DFT results

According to RPBE//rev-vdW-DF2, MoCl5 adsorbed on Mo(110) already carrying 3.6 C2H5 adsorbates per square nanometre (1.12 nm² cell) (remark: the same calculation in rev-vdW-DF2 missed its lab check on clean surfaces; the layer rearranges into a higher form than its reference, and a lower one may exist; it may split as it lands; an adsorbed state may be short-lived) has a change in adsorption energy from the clean surface (positive if weaker) of 1.03 eV.
According to r2SCAN+rVV10//rev-vdW-DF2, O(ads) on Rh(111) precovered with C5H5 at 1.3 groups/nm² (1.57 nm² cell) (remark: the same calculation in rev-vdW-DF2 missed its lab check on clean surfaces; the slab's lower magnetic state isn't used; the clean surface's cell may differ in width) has a change in adsorption energy from the clean surface (positive if weaker) of 0.01 eV.
At the r2SCAN+rVV10//rev-vdW-DF2 level, H2 adsorbed on Ru(10-15) precovered with 2.4 (Cp) per nm² (1.69 nm² cell) (remark: the same calculation in rev-vdW-DF2 missed its lab check on clean surfaces; it may split as it lands; the search may have missed a lower arrangement of the layer; the clean surface's cell may differ in width) shows a change in adsorption energy from the clean surface (positive if weaker) of 0.06 eV.